formula & system & method & remark & result \\
\hline
reaction Ru(acac)2(CO)2(g) + 3 [AlH(CH3)2]2(g) → RuAl6(s) + 2 CH3CCC(CH3)O(g) + 2 CO(g) + H2(g) + 10 CH3(g) + 2 CH4(g) + 2 H2O(g) & acac: acetylacetonate & RPBE//rev-vdW-DF2 & this method missed its lab check, putting depositions too far uphill & electronic reaction energy 19.43 eV; reaction free energy with each gas at 1 bar (200 °C) 8.01 eV; reaction free energy with each gas at 1 bar (300 °C) 5.85 eV; reaction free energy with each gas at 1 bar (400 °C) 3.72 eV \\
a free-standing (101) film of 6 cation layers cut from anatase (I41/amd) TiO2 & 2×1 cell, bare, doped with 1 Mg for Ti and 1 O vacancy per 39 Å² cell, dopants in the middle layers & r2SCAN+rVV10 & not checked against measurements & solution energy (taking up rock-salt MgO and giving off rutile TiO2) 1.607 eV per Mg; magnitude of the change on doping in the vacuum-level step 0.06 eV \\
clean (110) surface of tungsten & band of the W-C stretch of CH bonded to two C and W (mixed with the symmetric W-C stretch of CH bonded to two C and two W; C-C stretch of CH bonded to two C and W; the lower in wavenumber of 2 such; one mode per cell) at the reacting site after the step RuCp2 → Ru(C5H5)* + C5H5*, 1.1 nm² cell & r2SCAN+rVV10 & such values missed their lab check in r2SCAN+rVV10; the product may have lower forms & harmonic wavenumber 357 cm-1; harmonic wavenumber with D in place of H 342 cm-1 \\
amorphous Si3N4 with 4.3 NH2 and 4.3 NH per nm² & etch step (*N)Si(OH)3 + H2O(g) → *NH + Si(OH)4(g) (H2O breaking the last Si-N back bond, with a neighbouring group of the surface as the proton's relay; once the site has reacted with 2 H2O), at the Si that starts bonded to O at 1.63, O at 1.64, O at 1.64 and N at 1.71 Å, whose 1.71 Å bond breaks, 1.16 nm² cell & rev-vdW-DF2//r2SCAN+rVV10 & r2SCAN+rVV10 missed its lab check on barriers; a lower path may exist; its edge-sharing tetrahedra may be unusually reactive; one patch of a glass that a learned potential made; one site of one small amorphous model; the surface is metastable, as it has a lower form & activation barrier (from the adsorbed state) 3.63 eV; transition-state energy (relative to the separated reactants) 3.04 eV; reverse barrier (from the adsorbed products) 3.41 eV \\